Calculations on the reaction Y* + 3 F* + H2(g) → Y vacancy + YHF2(g) + HF(g) at a top Y atom (originally bonded to 3 O and 3 F) on fluorinated bixbyite Y2O3(111), F areal density 3.1 × 10¹⁴ cm⁻² (1.94 nm² slab cell) with RPBE//r2SCAN+rVV10 (remark: r2SCAN+rVV10 missed its lab check on which materials etch) yield an overall reaction energy per atom removed of 8.38 eV.

Calculations on a Pt_Si center in zinc-blende SiGe (an ordered alloy, charge +1, spin 1/2, about C3v symmetry, nucleus: Si with 4 Ge at 2.39 to 2.41 Å, 4.02 Å from the atom with the most spin, mean of 3 alike) with PBEsol on HSE06 geometries (remark: sensitive to the k-mesh) yield a net spin on the atom (in its Voronoi cell) of 0.037 electrons.

With RPBE on rescaled r2SCAN geometries, we obtain for the Mg-O pair (Mg on Mo's site and interstitial O) in Mo (Im-3m) (108-site supercell) (remark: not checked against measurements; the interaction reaches far, so further shells and periodic images may matter) a binding energy (of the most stable configuration found, positive if they attract) of 1.123 eV.

With binary-encounter-Bethe (BEB) theory on G0W0 levels//ωB97X-D3(BJ), we obtain for gaseous Sr(allyl)2 (name: bis(allyl)strontium) (remark: not checked against measurements) a total electron-impact ionization cross section at 50 eV of 20.9 Å², a total electron-impact ionization cross section at 70 eV of 21.2 Å², a total electron-impact ionization cross section at 100 eV of 20.0 Å², a total electron-impact ionization cross section at 200 eV of 15.2 Å², a total electron-impact ionization cross section at 500 eV of 8.66 Å² and a total electron-impact ionization cross section at 1000 eV of 5.18 Å².